Calculated properties

Task: estimate the r2SCAN meta-GGA result for YFeCo2 (R-3m).
Answer: magnetic polarization J 0.95 T and electron spin polarisation at ε_F -57 %